Simulation summary

## first intermediate in the aqueous cleavage of the Si-Sb bond of Si(OH)3-SbH2 (a cluster model of antimony-doped silicon) by F⁻, 3 further explicit waters, etchant at 1 mol/L, associative path; at this point: adduct
B3LYP-D4/C-PCM results
Si-Sb bond distance (bond to the leaving group): 3.016 angstrom
new Si–F bond length: 1.678 angstrom
∠(new ligand–central atom–leaving group): 179 deg

## second transition state in the aqueous cleavage of the Si-Sb bond of SiH2(OH)-SbH2 (a cluster model of antimony-doped silicon) by OH⁻ with N(CH3)4⁺, 3 further explicit waters, etchant at 1 mol/L, its parts already together, direct path with no adduct; at this point: H transfer
B3LYP-D4/C-PCM results
Si-Sb bond distance (bond to the leaving group): 4.307 angstrom
magnitude of the unstable-mode frequency: 1234 cm⁻¹